Calculations on the KTaSb2O6 (100) surface [Pc, monoclinic] with r²SCAN yield a surface formation energy of 0.29 J/m^2.
Calculations on the (101) surface of SrNiO3 [C2/m] (no spin) with r2SCAN+U+rVV10 (remark: may be polar) yield a surface formation energy of 1.56 J/m^2.
Calculations on K2LiCoH6 [P-3m1, trigonal] with r2SCAN+rVV10 yield a D_calc of 2.02 g/cm^3, an energy above the convex hull of competing phases of -45 meV atom⁻¹ and a cohesive energy per atom of 2.63 eV atom⁻¹.
With r²SCAN, we obtain for ScCo [Pm-3m] a ΔEf of -0.30 eV atom⁻¹.